Computed values

Crystal, Space group, Case, Functional, Remark, Result, measured
C10H6As4Te4, "Fmmm, no. 69", -, r²SCAN+D3(BJ), -, hole effective mass (harmonic mean over directions) 0.850 mₑ, -
TaCu3, "Fm-3m, no. 225", -, TM, -, formation energy 0.1 eV atom⁻¹, -
CrAs, I41md, on the lattice of VAs, WC, -, net magnetic moment μ 0.6 Bohr magnetons per atom, "CrAs (zincblende, F-43m): saturation moment per atom 1.5 μB (film, 300 K, epitaxial on GaAs(001), field in plane, SQUID magnetometry)"
MoCr2AlC2, "P6_3/mmc, no. 194", -, DFT (r2SCAN), -, formation energy -0.1 eV atom⁻¹, -
SbCl5, "P6_3/mmc, no. 194", under 1.5 GPa pressure, r²SCAN+D3(BJ), -, me* 0.35 mₑ, -
SnVF5, "Immm, no. 71", non-spin-polarized, DFT (LDA), -, average DOS within approximately ±0.4 eV of the Fermi level 0.920 states/eV per atom, -
CaLaGeSn, Amm2, -, DFT (r2SCAN), -, formation energy -0.8 eV atom⁻¹, -
MgZrTe2, "P6_3/mmc, no. 194", under 1 GPa pressure, DFT (r2SCAN), -, hole effective mass (harmonic mean over directions) 0.645 mₑ, -
Ti5In3, Cmmm, -, DFT (r2SCAN), doubtful: it includes the strain energy of another functional's geometry, formation energy -0.2 eV atom⁻¹, -
MnPd2Al, "P4/mmm, no. 123", -, PET-OMat-S (machine-learned potential), not the ground state, volume per atom 15 Å3/atom, -
YScGaN3, "Imm2, no. 44", under 2.5 GPa pressure, LAK, -, me* 0.41 mₑ, -
Ti2W5, C2/m, -, MACE-MPA-0 (machine-learned potential), -, formation energy -0.1 eV atom⁻¹, -